Relaxed structures from a DFT study of these cases:
- an O vacancy with added H near the interface of HfO2/SiO2 on Si(001) (model 2)
- an O vacancy near the interface of HfO2/SiO2 on Si(001) (model 2)

They can include metastable forms and reference structures, such as a clean host or a free molecule. Learned potentials proposed many of the starting structures, and made any amorphous part.

A periodic cell (H5Hf33O129Si122, charge -1), relaxed in r2SCAN:
289
Lattice="10.8885 0 0 0 10.8885 0 -0.2638 -0.329 39.0348" pbc="T T T"
O 7.969 7.986 0.19
O 2.689 2.573 0.347
O 2.763 8.059 0.254
Si 7.375 1.628 0.65
Si 1.669 6.889 0.606
Si 9.041 9.174 0.563
Si 1.597 1.422 0.738
Si 8.995 3.436 0.73
Si 6.857 6.88 0.678
Si 3.865 9.182 0.745
Si 3.763 3.712 0.807
Si 10.796 8.021 1.744
Si 5.483 2.524 1.863
Si 8.047 5.237 1.911
Si 10.795 2.527 1.965
Si 2.693 10.724 2.041
Si 8.114 10.756 2.049
Si 2.637 5.309 2.08
Si 5.389 8.028 2.087
Si 9.481 6.634 3.21
Si 4.113 1.2 3.32
Si 6.719 3.916 3.333
Si 1.243 9.335 3.271
Si 9.544 1.144 3.399
Si 1.228 3.936 3.356
Si 4.046 6.625 3.414
Si 6.721 9.429 3.408
Si 2.687 2.57 4.648
Si 8.136 7.999 4.642
Si 8.125 2.553 4.674
Si 5.39 5.249 4.742
Si 10.782 5.309 4.692
Si 2.628 8.006 4.675
Si -0.021 10.673 4.74
Si 5.371 10.75 4.775
Si 1.353 1.187 6.037
Si 1.289 6.643 6.047
Si 6.772 6.642 6.039
Si 6.771 1.219 6.074
Si 4.016 3.906 6.082
Si 9.453 3.926 6.061
Si 9.473 9.333 6.072
Si 3.985 9.357 6.07
Si -0.033 2.549 7.382
Si 5.415 2.569 7.435
Si 2.65 5.287 7.415
Si 8.103 5.289 7.43
Si 5.38 7.987 7.399
Si 10.837 7.984 7.433
Si 2.664 10.726 7.446
Si 8.112 10.72 7.417
Si 4.062 1.189 8.77
Si 9.483 1.203 8.762
Si 1.31 3.909 8.77
Si 6.76 3.94 8.817
Si 4.018 6.637 8.79
Si 9.473 6.633 8.793
Si 6.746 9.344 8.765
Si 1.291 9.357 8.8
Si 2.719 2.568 10.104
Si 10.814 5.245 10.133
Si 8.109 8 10.146
Si 5.408 10.712 10.127
Si 10.784 10.697 10.14
Si 8.171 2.59 10.155
Si 5.372 5.283 10.171
Si 2.664 8.008 10.167
Si 1.317 1.193 11.375
Si 6.79 1.199 11.444
Si 4.057 3.884 11.546
Si 1.256 6.617 11.477
Si 6.768 6.634 11.513
Si 4.056 9.376 11.517
Si 9.511 3.938 11.599
Si 9.415 9.366 11.565
Si 0.096 2.525 12.835
Si 2.624 5.268 12.825
Si 2.625 10.768 12.776
Si 8.075 -0.085 12.923
Si 5.531 2.536 12.869
Si 8.046 5.266 12.949
Si 10.75 7.924 12.875
Si 5.458 8.038 12.875
Si 3.998 1.245 14.121
Si 4.076 6.595 14.096
Si 1.302 9.318 14.08
Si 9.597 1.227 14.188
Si 1.373 3.886 14.303
Si 6.668 9.493 14.348
Si 6.923 3.75 14.397
Si 9.352 6.656 14.368
Si 5.06 4.866 15.304
Si 2.811 8.084 15.341
Si 3.426 3.136 15.435
Si 10.349 4.772 15.408
Si 10.711 10.489 15.441
Si 4.832 10.49 15.583
Si 8.299 8.443 15.675
Si 8.97 2.768 15.834
O 3.83 9.229 15.964
O 9.549 9.448 16.003
O 1.989 7.247 16.491
H 0.496 0.159 16.645
H 10.216 2.521 16.71
H 5.247 5.265 16.735
O 0.142 5.225 16.85
O 5.008 0.351 17.037
O 7.946 2.049 16.975
O 3.821 2.721 17.013
O 7.584 8.297 17.177
Si 1.056 6.373 17.462
Si 4.627 1.663 17.923
O 0.019 7.415 18.159
Si 7.585 1.474 18.428
O 2.035 5.593 18.517
O 7.602 10.707 18.472
Si 7.559 9.098 18.584
O 6.04 1.993 18.684
O 3.85 7.397 19.04
O 3.53 1.476 19.147
O 4.071 9.924 19.393
O 8.827 8.544 19.473
O 6.278 8.554 19.468
O 8.612 2.013 19.581
Si 10.33 7.903 19.565
Si 3.004 6.155 19.66
Si 4.706 8.516 19.837
Si 3.598 0.314 20.228
O 4.104 5.136 20.237
O 0.528 8.793 20.304
O 9.977 6.575 20.502
O 10.466 3.76 20.598
O 6.715 5.808 20.712
Si 9.631 2.357 20.806
O 1.979 6.565 20.887
O 2.209 -0.136 20.988
O 10.709 1.107 20.99
Si 5.366 5.104 21.247
O 4.223 8.331 21.401
O 4.577 0.668 21.452
Hf 8.227 6.738 21.571
O 5.555 3.558 21.653
Hf 1.937 8.499 21.696
Hf 0.21 5.248 21.791
O 6.993 10.489 21.769
Si 0.987 0.529 21.933
O 8.784 2.399 22.206
O 9.087 8.659 22.27
Si 5.66 0.218 22.518
O 6.789 7.943 22.59
O 9.119 5.469 22.703
Si 7.665 9.336 22.699
O 0.66 10.007 22.717
O 5.042 5.739 22.775
O 1.604 1.602 22.931
O 0.55 7.341 22.966
O -0.051 3.798 23.126
O 2.035 5.016 23.115
O 6.024 1.49 23.476
O 2.893 8.187 23.511
Hf 5.376 3.563 23.588
Hf 4.896 7.725 23.589
O 5.321 9.965 23.652
Hf 9.079 3.315 23.92
Hf 10.376 8.83 24.022
Hf 1.588 3.206 24.126
O 8.008 9.962 24.158
O 3.664 2.823 24.31
O 7.17 3.985 24.269
Hf 1.952 6.549 24.452
O 8.951 7.686 24.965
Hf 6.644 0.395 25.241
O -0.155 2.404 25.208
O 3.805 6.544 25.166
O 6.128 7.522 25.25
O 8.241 1.852 25.27
O 0.66 5.219 25.374
O 0.026 10.233 25.427
O 0.656 7.818 25.613
O 5.203 4.38 25.857
O 9.08 4.483 25.91
O 2.023 3.311 26.149
Hf 9.973 6.33 26.127
O 5.812 1.956 26.18
Hf 9.788 0.827 26.293
Hf 3.911 2.751 26.408
Hf 7.152 3.604 26.392
Hf 7.524 8.561 26.379
O 5.671 10.04 26.437
O 8.187 10.497 26.579
Hf 5.164 6.309 26.738
Hf 0.207 3.699 27.026
Hf 1.187 9.412 27.144
O 3.089 8.792 27.221
O 3.331 0.976 27.264
O 6.833 5.239 27.525
O 8.973 7.567 27.466
O 9.723 2.316 27.69
O 6.295 7.78 27.802
O 0.072 0.055 27.884
O 10.691 5.533 27.877
Hf 4.477 10.136 28.13
O 3.832 6.215 28.244
O 7.242 2.804 28.301
O 3.861 3.511 28.315
O 1.103 2.732 28.541
O 0.744 8.001 28.472
O 6.459 10.133 29.063
Hf 2.891 1.898 29.172
O 2.326 10.035 29.209
Hf 9.924 7.118 29.29
Hf 2.72 7.727 29.271
O 4.602 0.847 29.443
Hf 10.515 1.373 29.448
Hf 7.162 4.5 29.512
Hf 6.602 1.278 29.568
O 4.466 8.613 29.633
O 8.613 0.77 29.653
O 8.864 5.447 29.752
Hf 6.42 8.141 29.833
Hf 4.131 4.795 29.996
O 5.933 6.049 29.983
O 8.558 8.437 30.061
O 5.643 3.209 30.251
O 1.51 1.251 30.493
O 2.714 6.045 30.524
O 2.897 3.287 30.81
O 10.505 10.475 30.802
O 10.492 2.837 31.045
O -0.164 6.429 30.999
O 1.811 8.223 31.095
Hf 1.639 10.192 31.191
Hf 8.525 10.312 31.246
O 7.845 3.794 31.357
O 6.988 1.106 31.51
Hf 9.695 4.707 31.568
O 6.784 9.172 31.657
Hf 1.387 2.725 32.026
O 4.953 4.767 32.13
O 3.391 10.373 32.063
Hf 6.128 2.886 32.304
Hf 1.545 6.525 32.259
O 0.796 4.58 32.49
O 5.333 7.459 32.637
O 1.142 0.741 32.913
O 4.647 1.652 32.851
Si 6.184 8.755 33.119
Si 4.736 6.022 33.171
O 8.857 10.35 33.22
Si 4.199 0.165 33.27
O 9.008 5.372 33.279
O 3.165 6.223 33.38
O 0.573 7.601 33.597
O 5.352 10 33.733
O 6.558 3.33 34.169
O 7.403 8.436 34.15
Si 1.685 0.929 34.43
O 1.602 2.626 34.382
O 5.62 5.772 34.489
O 3.174 0.357 34.556
Si 8.549 9.54 34.594
Si 9.248 5.144 34.85
O 10.201 3.817 35.004
Si 0.037 7.647 35.103
Si 6.399 4.545 35.201
O 9.915 8.912 35.223
Si 0.814 3.574 35.532
O 10.031 6.367 35.525
O 0.774 0.402 35.64
O 7.882 4.971 35.684
O 1.638 4.915 35.76
O 7.905 10.397 35.826
O 1.333 7.549 36.112
O 5.49 4.257 36.502
Si 1.943 6.177 36.754
O 0.751 2.668 36.866
O 3.563 6.188 36.927
Si 0.249 1.127 37.008
O 9.538 1.077 37.09
Si 8.363 -0.025 37.304
Si 4.697 5.192 37.554
O 7.138 0.677 38.124
O 1.166 5.882 38.16
O 9.008 9.64 38.175
O 0.877 0.453 38.325
H 9.105 3.487 38.376
O 5.779 6.064 38.38
O 3.942 4.126 38.478
H 4.231 9.443 38.569

A periodic cell (H5Hf33O129Si122, charge -1), relaxed in r2SCAN:
289
Lattice="10.8885 0 0 0 10.8885 0 -0.2638 -0.329 39.0348" pbc="T T T"
O 7.95 8.002 0.183
O 2.742 8.074 0.243
O 2.666 2.587 0.341
Si 7.357 1.642 0.636
Si 1.651 6.902 0.596
Si 9.024 9.188 0.556
Si 1.577 1.434 0.733
Si 8.975 3.451 0.72
Si 6.84 6.894 0.671
Si 3.843 9.197 0.736
Si 3.744 3.724 0.798
Si 10.776 8.034 1.734
Si 5.463 2.535 1.853
Si 8.027 5.252 1.903
Si 10.772 2.541 1.956
Si 2.671 10.737 2.035
Si 8.092 10.771 2.039
Si 2.617 5.322 2.07
Si 5.367 8.042 2.076
Si 9.459 6.65 3.201
Si 4.091 1.215 3.312
Si 6.695 3.932 3.321
Si 1.205 3.951 3.345
Si 1.218 9.35 3.263
Si 9.518 1.161 3.391
Si 4.022 6.641 3.404
Si 6.697 9.445 3.398
Si 2.662 2.584 4.638
Si 8.111 8.015 4.631
Si 8.098 2.57 4.665
Si 5.365 5.264 4.731
Si 10.758 5.324 4.682
Si 2.603 8.021 4.665
Si 10.842 10.689 4.73
Si 5.346 10.765 4.765
Si 1.327 1.203 6.029
Si 1.261 6.66 6.038
Si 6.747 6.656 6.026
Si 6.739 1.24 6.063
Si 3.986 3.923 6.072
Si 9.428 3.941 6.052
Si 3.958 9.373 6.061
Si 9.445 9.352 6.061
Si 5.377 2.584 7.429
Si 10.829 2.565 7.376
Si 2.62 5.303 7.404
Si 8.077 5.304 7.418
Si 5.353 8.001 7.386
Si 10.808 8.003 7.422
Si 2.635 10.739 7.438
Si 8.083 10.744 7.402
Si 6.715 9.37 8.744
Si 4.021 1.207 8.769
Si 9.457 1.217 8.754
Si 1.278 3.93 8.764
Si 6.732 3.952 8.801
Si 3.987 6.653 8.776
Si 9.441 6.655 8.779
Si 1.261 9.373 8.794
Si 2.666 2.577 10.109
Si 8.141 2.604 10.143
Si 5.345 5.298 10.15
Si 10.781 5.271 10.123
Si 8.084 8.038 10.12
Si 5.374 10.726 10.114
Si 10.751 10.708 10.138
Si 2.634 8.021 10.158
Si 1.248 1.218 11.395
Si 6.783 1.185 11.427
Si 4.027 3.9 11.523
Si 1.226 6.635 11.474
Si 6.727 6.683 11.468
Si 4.012 9.401 11.508
Si 9.477 3.961 11.582
Si 9.386 9.377 11.568
Si 2.575 -0.103 12.772
Si 5.489 2.515 12.817
Si 2.592 5.271 12.807
Si 8.07 -0.064 12.94
Si 0.005 2.531 12.863
Si 8.031 5.344 12.89
Si 10.726 7.943 12.885
Si 5.422 8.059 12.854
Si 3.978 1.238 14.107
Si 4.016 6.634 14.065
Si 1.231 9.382 14.106
Si 9.448 1.343 14.287
Si 1.354 3.884 14.285
Si 6.819 3.862 14.263
Si 6.655 9.48 14.332
Si 9.347 6.639 14.374
Si 4.987 4.913 15.287
Si 2.749 8.109 15.33
Si 3.411 3.129 15.415
Si 10.338 4.711 15.409
Si 10.619 10.576 15.454
Si 4.822 10.468 15.557
Si 8.29 8.437 15.676
Si 8.494 3.052 15.834
O 3.796 9.231 15.954
O 9.516 9.468 16.009
O 1.957 7.219 16.463
H 0.424 0.224 16.662
H 5.244 5.277 16.713
O 8.276 1.746 16.943
H 8.081 4.078 16.898
O 0.118 5.182 16.855
O 5.037 0.33 17.003
O 3.858 2.71 16.98
O 7.584 8.267 17.178
Si 1.042 6.336 17.446
Si 4.699 1.661 17.874
O 0.014 7.381 18.152
Si 7.681 1.395 18.397
O 6.157 2.024 18.524
O 2.039 5.557 18.488
Si 7.555 9.033 18.603
O 7.591 10.64 18.55
O 3.817 7.386 19.009
O 3.644 1.481 19.133
O 4.108 9.91 19.363
O 6.272 8.474 19.469
O 8.814 8.459 19.499
O 8.65 1.963 19.583
Si 3.006 6.124 19.633
Si 10.34 7.857 19.566
Si 4.696 8.484 19.811
Si 3.644 0.302 20.201
O 4.131 5.126 20.202
O 0.536 8.76 20.293
O 10.006 6.532 20.506
O 10.495 3.72 20.596
O 6.742 5.758 20.715
Si 9.656 2.32 20.811
O 2.239 -0.14 20.941
O 1.985 6.517 20.868
O 10.734 1.072 20.998
Si 5.377 5.071 21.233
O 4.609 0.642 21.438
O 4.205 8.3 21.371
O 5.545 3.522 21.64
Hf 8.243 6.708 21.557
Hf 1.962 8.459 21.673
Hf 0.231 5.212 21.787
O 7.011 10.46 21.8
Si 1.031 0.499 21.919
O 8.802 2.368 22.206
O 9.1 8.647 22.297
Si 5.66 0.176 22.527
O 6.797 7.9 22.572
O 9.134 5.437 22.695
Si 7.663 9.293 22.723
O 0.715 9.971 22.7
O 5.047 5.706 22.759
O 1.641 1.568 22.925
O 0.571 7.3 22.953
O -0.033 3.763 23.123
O 2.057 4.978 23.112
O 6.012 1.448 23.494
O 2.9 8.144 23.491
Hf 5.382 3.546 23.578
Hf 4.905 7.704 23.583
O 5.28 9.905 23.622
Hf 9.091 3.298 23.913
Hf 10.423 8.793 24.005
Hf 1.604 3.171 24.122
O 7.938 9.891 24.208
O 3.682 2.805 24.316
O 7.177 3.956 24.258
Hf 1.973 6.513 24.444
O 8.985 7.661 24.943
O -0.141 2.381 25.204
O 3.821 6.53 25.166
O 6.144 7.504 25.235
Hf 6.651 0.397 25.263
O 8.254 1.837 25.267
O 0.67 5.197 25.366
O 0.028 10.209 25.414
O 0.685 7.795 25.603
O 5.22 4.376 25.852
O 9.09 4.469 25.9
O 2.034 3.297 26.145
Hf 9.99 6.312 26.119
O 5.827 1.955 26.208
Hf 9.802 0.81 26.291
Hf 7.554 8.556 26.339
Hf 3.926 2.754 26.412
Hf 7.166 3.602 26.39
O 5.668 10.037 26.432
O 8.196 10.494 26.593
Hf 5.185 6.309 26.737
Hf 0.218 3.684 27.02
Hf 1.195 9.394 27.134
O 3.098 8.797 27.213
O 3.345 0.982 27.271
O 8.998 7.568 27.445
O 6.85 5.237 27.521
O 9.736 2.302 27.684
O 6.327 7.783 27.781
O 0.089 0.043 27.877
O -0.188 5.518 27.871
Hf 4.482 10.143 28.128
O 3.849 6.222 28.242
O 7.261 2.808 28.303
O 3.87 3.523 28.315
O 1.113 2.727 28.539
O 0.76 7.987 28.465
O 6.468 10.142 29.056
Hf 2.907 1.909 29.177
O 2.337 10.022 29.211
Hf 9.934 7.114 29.278
Hf 2.734 7.731 29.271
Hf 10.529 1.366 29.444
O 4.61 0.85 29.45
Hf 7.172 4.501 29.51
Hf 6.612 1.281 29.565
O 4.485 8.613 29.62
O 8.625 0.772 29.655
O 8.874 5.447 29.747
Hf 6.441 8.147 29.807
Hf 4.144 4.805 29.995
O 5.946 6.055 29.975
O 8.575 8.44 30.045
O 5.65 3.214 30.247
O 1.525 1.249 30.49
O 2.724 6.05 30.523
O 2.904 3.296 30.81
O 10.516 10.474 30.799
O 10.502 2.835 31.038
O -0.153 6.428 30.989
O 1.821 8.223 31.096
Hf 1.649 10.19 31.19
Hf 8.535 10.311 31.241
O 7.854 3.793 31.353
O 6.993 1.107 31.507
Hf 9.704 4.706 31.562
O 6.798 9.161 31.646
Hf 1.395 2.726 32.022
O 4.964 4.776 32.126
O 3.4 10.372 32.063
Hf 6.135 2.889 32.3
Hf 1.549 6.525 32.257
O 0.8 4.58 32.488
O 5.323 7.469 32.645
O 4.646 1.661 32.842
O 1.15 0.743 32.91
Si 6.189 8.759 33.11
Si 4.738 6.027 33.17
O 8.861 10.353 33.214
Si 4.208 0.172 33.265
O 9.01 5.375 33.27
O 3.165 6.215 33.38
O 0.571 7.604 33.589
O 5.369 10.015 33.72
O 7.407 8.438 34.143
O 6.557 3.33 34.167
Si 1.692 0.932 34.427
O 1.607 2.629 34.379
O 5.624 5.775 34.488
O 3.183 0.362 34.553
Si 8.549 9.544 34.587
Si 9.249 5.146 34.842
O 10.202 3.819 34.994
Si 0.035 7.652 35.095
Si 6.4 4.547 35.199
O 9.915 8.917 35.219
Si 0.813 3.578 35.524
O 10.03 6.372 35.517
O 0.779 0.406 35.636
O 7.884 4.971 35.678
O 1.635 4.92 35.754
O 7.9 10.403 35.816
O 1.33 7.556 36.103
O 5.489 4.261 36.5
Si 1.937 6.183 36.746
O 0.747 2.673 36.86
O 3.556 6.195 36.919
Si 0.244 1.133 36.999
O 9.532 1.085 37.075
Si 8.354 -0.013 37.293
Si 4.688 5.198 37.546
O 7.129 0.692 38.11
O 1.156 5.89 38.15
O 8.995 9.654 38.169
O 0.863 0.46 38.321
H 9.085 3.502 38.365
O 5.766 6.072 38.374
O 3.928 4.133 38.468
H 4.208 9.461 38.561

A periodic cell (H5Hf33O129Si122, charge -1), relaxed in r2SCAN:
289
Lattice="10.8885 0 0 0 10.8885 0 -0.2638 -0.329 39.0348" pbc="T T T"
O 2.717 8.043 0.245
O 7.928 7.974 0.184
O 2.644 2.558 0.342
Si 7.331 1.614 0.644
Si 1.625 6.872 0.604
Si 9.001 9.161 0.563
Si 1.557 1.405 0.738
Si 8.948 3.421 0.726
Si 6.822 6.866 0.684
Si 3.819 9.165 0.742
Si 3.724 3.694 0.802
Si 10.75 8.002 1.742
Si 5.438 2.503 1.861
Si 8.003 5.22 1.913
Si 10.747 2.508 1.957
Si 2.646 10.704 2.04
Si 8.065 10.74 2.045
Si 2.593 5.29 2.072
Si 5.342 8.011 2.083
Si 9.435 6.614 3.208
Si 4.065 1.181 3.319
Si 1.178 3.917 3.347
Si 6.671 3.898 3.328
Si 1.194 9.317 3.269
Si 9.493 1.128 3.393
Si 3.997 6.608 3.409
Si 6.671 9.412 3.405
Si 2.632 2.549 4.641
Si 8.083 7.978 4.636
Si 8.072 2.533 4.669
Si 5.337 5.228 4.736
Si 10.731 5.285 4.688
Si 2.575 7.984 4.672
Si 10.813 10.654 4.733
Si 5.319 10.73 4.774
Si 1.297 1.165 6.033
Si 1.233 6.62 6.043
Si 6.717 6.621 6.032
Si 6.716 1.203 6.071
Si 3.957 3.887 6.072
Si 9.399 3.902 6.061
Si 3.93 9.335 6.069
Si 9.418 9.313 6.062
Si 5.348 2.549 7.428
Si 10.801 2.524 7.384
Si 2.593 5.264 7.409
Si 8.044 5.266 7.424
Si 5.32 7.961 7.396
Si 10.779 7.965 7.424
Si 2.602 10.699 7.443
Si 8.055 10.697 7.407
Si 3.993 1.17 8.764
Si 9.429 1.167 8.755
Si 1.254 3.89 8.768
Si 6.687 3.921 8.806
Si 3.953 6.612 8.789
Si 9.412 6.617 8.779
Si 1.231 9.328 8.802
Si 6.689 9.322 8.752
Si 2.643 2.534 10.105
Si 8.121 2.579 10.119
Si 10.754 5.233 10.114
Si 8.043 7.976 10.126
Si 5.34 10.686 10.107
Si 10.723 10.66 10.141
Si 5.304 5.263 10.164
Si 2.6 7.977 10.176
Si 1.237 1.165 11.385
Si 6.747 1.168 11.395
Si 3.98 3.865 11.537
Si 1.186 6.583 11.495
Si 6.692 6.628 11.495
Si 3.988 9.363 11.514
Si 9.455 3.93 11.572
Si 9.356 9.313 11.56
Si 0.005 2.538 12.822
Si 5.449 2.476 12.805
Si 2.54 5.217 12.847
Si 2.558 10.746 12.764
Si 8.056 5.287 12.916
Si 10.68 7.891 12.909
Si 5.394 8.028 12.851
Si 8.007 10.754 12.879
Si 3.951 1.205 14.111
Si 9.483 1.219 14.135
Si 4 6.596 14.069
Si 1.22 9.331 14.098
Si 1.327 3.8 14.346
Si 6.78 3.822 14.252
Si 6.601 9.478 14.331
Si 9.261 6.658 14.431
Si 10.066 4.521 14.922
Si 4.986 4.895 15.312
Si 2.759 8.094 15.329
Si 3.42 3.107 15.409
Si 10.624 10.539 15.437
Si 8.542 2.841 15.522
Si 4.791 10.464 15.568
Si 8.249 8.489 15.684
O 3.776 9.223 15.987
O 9.491 9.5 16.058
O 1.968 7.205 16.474
H 0.409 0.269 16.617
H 5.282 5.273 16.727
O 5.027 0.335 17.02
O 8.247 2.098 16.999
O 3.806 2.695 16.996
O 0.201 5.095 17.03
H 0.61 4.233 17.171
O 7.538 8.338 17.191
Si 1.111 6.359 17.517
Si 4.676 1.669 17.881
O 0.032 7.376 18.163
Si 7.678 1.527 18.394
O 7.65 -0.122 18.453
O 6.129 2.072 18.53
O 2.137 5.616 18.55
Si 7.598 9.154 18.583
O 3.934 7.426 19.078
O 3.642 1.516 19.165
O 8.898 8.619 19.431
O 4.113 9.952 19.421
O 6.346 8.623 19.521
O 8.646 2.058 19.599
Si 10.364 7.926 19.561
Si 3.085 6.194 19.705
Si 4.772 8.559 19.875
Si 3.648 0.351 20.244
O 4.167 5.159 20.277
O 0.593 8.799 20.277
O 9.999 6.618 20.527
O 10.501 3.811 20.598
O 6.772 5.842 20.743
Si 9.662 2.409 20.823
O 2.037 6.6 20.911
O 2.239 -0.083 20.978
O 10.743 1.161 21.006
Si 5.43 5.131 21.281
O 4.282 8.372 21.436
O 4.601 0.694 21.492
Hf 8.274 6.762 21.625
O 5.617 3.585 21.679
Hf 1.97 8.54 21.711
Hf 0.255 5.287 21.816
O 7.024 10.52 21.755
Si 1.025 0.572 21.94
O 8.811 2.454 22.217
O 9.133 8.686 22.25
Si 5.712 0.253 22.53
O 6.843 7.987 22.626
Si 7.723 9.385 22.687
O 0.691 10.042 22.709
O 9.18 5.499 22.756
O 5.098 5.77 22.803
O 1.648 1.628 22.948
O 0.586 7.386 22.975
O -0.003 3.806 23.116
O 2.067 5.056 23.129
O 6.086 1.525 23.481
O 2.936 8.224 23.527
Hf 5.422 3.575 23.614
Hf 4.94 7.75 23.608
O 5.402 10.009 23.686
Hf 9.125 3.356 23.938
Hf 10.395 8.883 24.04
Hf 1.63 3.239 24.138
O 8.124 10.049 24.113
O 3.699 2.839 24.318
O 7.212 4.019 24.289
Hf 1.982 6.592 24.468
O 8.977 7.738 24.988
Hf 6.697 0.407 25.241
O -0.117 2.439 25.217
O 3.838 6.566 25.175
O 8.28 1.883 25.281
O 6.164 7.538 25.276
O 0.686 5.251 25.375
O 0.084 10.275 25.434
O 0.681 7.853 25.624
O 5.232 4.386 25.871
O 9.115 4.513 25.927
Hf 10.001 6.364 26.136
O 5.846 1.965 26.17
O 2.06 3.347 26.159
Hf 9.824 0.854 26.295
Hf 3.94 2.749 26.418
Hf 7.187 3.618 26.405
Hf 7.53 8.574 26.432
O 5.722 10.051 26.45
O 8.231 10.505 26.568
Hf 5.184 6.312 26.754
Hf 0.238 3.728 27.035
O 3.121 8.786 27.237
Hf 1.225 9.446 27.167
O 3.35 0.969 27.255
O 6.859 5.251 27.538
O 8.979 7.566 27.49
O 9.746 2.344 27.693
O 6.291 7.788 27.835
O 0.089 0.079 27.894
O -0.16 5.563 27.883
Hf 4.512 10.129 28.138
O 7.258 2.811 28.31
O 3.883 3.496 28.327
O 3.847 6.206 28.252
O 1.126 2.744 28.544
O 0.759 8.028 28.481
O 6.481 10.129 29.079
Hf 2.899 1.878 29.172
O 2.341 10.065 29.199
Hf 9.942 7.129 29.306
Hf 2.737 7.719 29.273
O 4.624 0.847 29.437
Hf 10.522 1.391 29.455
Hf 7.179 4.505 29.525
Hf 6.619 1.284 29.575
O 8.627 0.776 29.651
O 4.472 8.617 29.652
O 8.888 5.447 29.755
Hf 6.421 8.133 29.874
Hf 4.14 4.78 30.007
O 5.943 6.044 29.997
O 8.56 8.431 30.083
O 5.662 3.207 30.26
O 1.511 1.257 30.497
O 2.721 6.039 30.524
O 2.913 3.273 30.816
O 10.513 10.476 30.8
O -0.154 6.443 31.014
O 10.5 2.845 31.054
O 1.83 8.229 31.092
Hf 1.644 10.198 31.191
Hf 8.534 10.318 31.251
O 7.859 3.801 31.367
O 7.011 1.111 31.515
Hf 9.708 4.717 31.581
O 6.783 9.197 31.668
Hf 1.396 2.728 32.033
O 4.957 4.76 32.137
O 3.397 10.389 32.06
Hf 6.143 2.884 32.316
Hf 1.558 6.535 32.266
O 0.812 4.587 32.492
O 5.364 7.448 32.609
O 1.142 0.737 32.909
O 4.674 1.642 32.87
Si 6.189 8.753 33.124
Si 4.751 6.023 33.167
O 8.864 10.349 33.222
Si 4.202 0.161 33.281
O 9.006 5.385 33.282
O 3.183 6.244 33.377
O 0.581 7.606 33.601
O 5.335 9.976 33.747
O 7.412 8.431 34.146
O 6.57 3.34 34.173
Si 1.675 0.925 34.431
O 1.592 2.622 34.379
O 5.631 5.783 34.489
O 3.167 0.357 34.557
Si 8.552 9.539 34.597
Si 9.243 5.149 34.854
O 10.191 3.817 34.994
Si 0.04 7.649 35.108
Si 6.399 4.552 35.209
O 9.918 8.914 35.225
Si 0.8 3.57 35.531
O 10.032 6.37 35.525
O 0.758 0.398 35.633
O 7.88 4.981 35.693
O 1.625 4.911 35.754
O 7.892 10.39 35.82
O 1.332 7.547 36.116
O 5.475 4.253 36.494
Si 1.926 6.167 36.76
O 0.73 2.659 36.86
O 3.544 6.172 36.932
Si 0.227 1.117 37.004
O 9.516 1.067 37.083
Si 8.338 -0.033 37.305
Si 4.673 5.171 37.558
O 7.108 0.669 38.113
O 1.132 5.864 38.153
O 8.976 9.63 38.175
O 0.85 0.437 38.317
H 9.054 3.472 38.37
O 5.752 6.04 38.384
O 3.915 4.094 38.465
H 4.184 9.429 38.566
